When monoclinic SnSi2Ge3 (space group No. 6) is calculated with PBEsol, the length of lattice vector a is 7.025 Å, the cell parameter along the b axis is 4.057 Å and the unit cell dimension c is 9.918 Å.

When rhombohedral ordered ScP0.5As0.5 (space group No. 166) is calculated with r2SCAN, the length of lattice vector a is 3.816 Å and the unit cell dimension c is 18.69 Å.